Computed values

Crystal  Space group  Theory  Remark  Result
CaMgNi4  F-43m  revTPSS  -  calculated E<sub>g</sub> 0.00 eV
Cu2CdSiSe4  Pmn21  derived from AMSET without the carriers' screening of phonons (r²SCAN's bands fitted to HSE06's, with spin-orbit coupling), and from the phonons' Boltzmann equation (r²SCAN+rVV10)  -  peak p-type ZT at 600 K with the lattice thermal conductivity scaled from 300 K 0.35
CoPtAsO<sub>6</sub>  P312  r²SCAN+U  -  atomic volume 9.3 Å3/atom
AgScS2  R3m  HSE06+D3  without LO-TO splitting  top zone-centre optical mode 394 1/cm